{"compound": "Ni4CoAl5", "space_group": "No. 123", "method": "r2SCAN+rVV10", "density of states within about 0.2 eV of the Fermi energy [states/eV per atom]": 0.442}
{"compound": "In2Al2NAs3", "space_group": "No. 156", "method": "r2SCAN meta-GGA", "density of states within about 0.2 eV of the Fermi energy [states/eV per atom]": 0.078}
{"compound": "PdAuAl2", "space_group": "No. 164", "method": "TM", "density of states within about 0.2 eV of the Fermi energy [states/eV per atom]": 0.461, "mean magnitude of the group velocity on the Fermi surface [10⁵ m/s]": 8.020}
{"compound": "CoPt3Ni4", "space_group": "No. 44", "system": "(100) biaxial strain, ε = +1%", "method": "DFT (PBEsol)", "density of states within about 0.2 eV of the Fermi energy [states/eV per atom]": 1.318, "spin polarization near the Fermi level [%]": -60.68, "largest atomic spin magnetic moment [Bohr magnetons]": 1.911, "energy difference ΔE with respect to the unstrained lattice [meV atom⁻¹]": 1.991, "average of the two in-plane principal stresses (tension taken as positive) [GPa]": 2.651}